| compound | space group | case | functional | remark | result |
|---|---|---|---|---|---|
| Rb2YScSe4 | P2/m | Hf-for-Sc substitution, substitution level 1/4 | HSE06 hybrid DFT | doubtful: a missing or small moment may come from starting with too little spin, or none | calculated widest gap near the Fermi level 2.326 eV; calculated gap between filled and empty levels 0.000 eV; net spin moment of the cell 0.000 μB; largest spin moment on one atom 0.000 μB |
| Ca3BSbO3 | P6_3/mmc | S-for-O substitution, substitution level 1/18 | DD-RSH-CAM | - | calculated widest gap near the Fermi level 3.349 eV; calculated gap between filled and empty levels 3.349 eV |
| MgCd2Hg2S5(100) surface | Imm2 | film 6.2 angstroms in thickness | HSEsol | - | ionization potential 6.08 eV |
| Ti4BN2 | Cmcm | Se-for-B substitution, substitution level 1/6 | r2SCAN meta-GGA | - | lattice constant a 3.078 Å; lattice constant b 9.915 Å; lattice constant c 10.26 Å; mean distance from the doped site to its 6 nearest neighbours 2.461 Å; change in volume per atom 1.903 % |
| VPd3Cu2(101) surface | P4/mmm | film 13.2 angstroms in thickness | HSE06 hybrid DFT | - | density of states within about 0.2 eV of the Fermi level 0.465 states/eV per atom |
| La2Zn4InGa3 | P-4m2 | neutral Zn vacancy (site 1 of 3), 30-atom cell, from the pure elements | HSE06 hybrid DFT | doubtful: it includes the strain energy of another functional's geometry | defect formation energy 1.56 eV |
| CoSeS(001) surface | P2_13 | film 5.6 angstroms in thickness | DFT (PBEsol) | - | net moment 0.33 μB per atom |
| Heusler ScPd2Al | Fm-3m | (110) surface, 4.5 Å film | mBEEF | doubtful: it includes the strain energy of another functional's geometry | surface energy 1.24 J/m² |
| TaNbMoRh | F-43m | neutral Mo-on-Ta antisite, 32-atom cell | rev-vdW-DF2 | - | density of states within about 0.4 eV of the Fermi level 0.888 states/eV per atom |
| SrCaS2O8 | P-3m1 | Cl-for-O substitution (1-fold site), substitution level 1/24 | r2SCAN meta-GGA | - | lattice constant a 5.314 Å; lattice constant c 7.475 Å; mean distance from the doped site to its nearest neighbour 2.582 Å; change in volume per atom 2.782 % |
| TiIrPdCu | F-43m | (110) surface, 10.7 Å film | DFT (PBEsol) | - | work function 4.73 eV |
| Ti3Ru4Zn(11-20) surface | R-3m | film 4.3 angstroms in thickness | HSE06 hybrid DFT | - | density of states within about 0.2 eV of the Fermi level 0.608 states/eV per atom |
| Zr2Pt2SSe7 | P3m1 | - | optB88-vdW | - | density of states within about 0.4 eV of the Fermi level 0.172 states/eV per atom |
| SnSi8C | P1 | neutral Sn interstitial, relative to the pure elements, supercell of 30 atoms | PET-MAD-S 1.6 (machine-learned potential) | - | defect formation energy 2.56 eV |
| Ga2SeTe2(010) surface | Cc | film 7.0 angstroms in thickness | DFT-LDA | - | ionization potential 4.78 eV |
| InGa3Al2P6(100) surface | C2 | film 17.6 angstroms in thickness | DFT (PBEsol) | - | electron affinity 4.42 eV |
| TaVAl6 | P4/mmm | Zr-for-Ta substitution, substitution level 1/4 | MS1 | doubtful: it includes the strain energy of another functional's geometry | substitution energy -0.46 eV |
| Sc2In2S | R-3m | - | DFT (PBEsol) | - | density of states within about 0.2 eV of the Fermi level 0.641 states/eV per atom |
| CaScCu2Ga2 | P-3m1 | - | r2SCAN+D3(BJ)-ATM | - | density of states within about 0.2 eV of the Fermi level 0.422 states/eV per atom |
| CsHg2InSe4 | I222 | S substituting for Se, 1 in 16 | DFT (PBEsol) | - | substitution energy -0.07 eV |
| BiAlO3 | P4mm | Hg substituting for Al, 1 in 8 | DFT (PBEsol) | doubtful | net spin moment of the cell 0.442 μB; largest spin moment on one atom 0.036 μB |
| Zn4SSe3 | P-4m2 | Cu-for-Zn substitution (next to 4 Se), substitution level 1/16 | DFT (PBEsol) | - | calculated widest gap near the Fermi level 1.157 eV; calculated gap between filled and empty levels 0.000 eV |
| Ba6PtNi | P-31c | Pd-for-Pt substitution, substitution level 1/4 | SCAN+rVV10 | - | density of states within about 0.4 eV of the Fermi level 0.818 states/eV per atom |
| IrSbP | P2_1/c | - | r2SCAN meta-GGA | - | mean electron mass 1.42 electron masses |